Computed values

Ti₃Co₂NiSi₃ (Amm2, No. 38), -1.5% uniaxial strain along [100]
functional: PBEsol
maximum distance from Ti to its first-shell neighbors: 3.126 Å
mean lateral strain ε_lat: 0.536 %

zirconium titanate (Cmmm, No. 65), -1.6% biaxial strain in the (100) plane
functional: PBE
maximum distance from Ti to its first-shell neighbors: 1.983 Å
ε_⊥ (normal to the (100) plane): 0.745 %

C54 titanium disilicide, -0.8% biaxial strain in the (010) plane
functional: PBE
maximum distance from Ti to its first-shell neighbors: 2.787 Å
ε_⊥ (normal to the (010) plane): 0.131 %

Hf₃ZrTi₂N₆ (Pm, No. 6), +1.5% biaxial strain in the (001) plane
functional: PBE
maximum distance from Ti to its first-shell neighbors: 2.291 Å
ε_⊥ (normal to the (001) plane): -1.171 %

Zr₂TiSnS₈ (P2/m, No. 10), +0.75% uniaxial strain along [100]
functional: PBE+D3(BJ)
maximum distance from Ti to its first-shell neighbors: 2.478 Å
mean lateral strain ε_lat: -0.163 %

HfTiSi2 (P21/m), -1.6% uniaxial strain along [100]
functional: PBE
maximum distance from Ti to its first-shell neighbors: 2.824 Å
mean lateral strain ε_lat: 0.377 %

titanium orthosilicate (C2/m, No. 12), -1.5% uniaxial strain along [010]
functional: r2SCAN
maximum distance from Ti to its first-shell neighbors: 1.977 Å
mean lateral strain ε_lat: 0.481 %

titanium monosilicide (Cmmm, No. 65), -1.5% biaxial strain in the (001) plane
functional: PBEsol
maximum distance from Ti to its first-shell neighbors: 2.789 Å
ε_⊥ (normal to the (001) plane): 1.178 %

ZrTiSi₄ (Amm2, No. 38), -0.5% biaxial strain in the (001) plane
functional: PBE
maximum distance from Ti to its first-shell neighbors: 2.796 Å
ε_⊥ (normal to the (001) plane): 0.409 %

TiO2-II (Pbcn), +0.5% uniaxial strain along [001]
functional: PBEsol
maximum distance from Ti to its first-shell neighbors: 2.083 Å
mean lateral strain ε_lat: -0.163 %

Ti₈Si₅Ge₃ (Cm, No. 8), at 8 GPa
functional: PBE
maximum distance from Ti to its first-shell neighbors: 3.245 Å
change in cell volume: -5.388 %

TiGe2O6 (C222), at 7.5 GPa
functional: PBEsol
maximum distance from Ti to its first-shell neighbors: 1.771 Å
change in cell volume: -8.230 %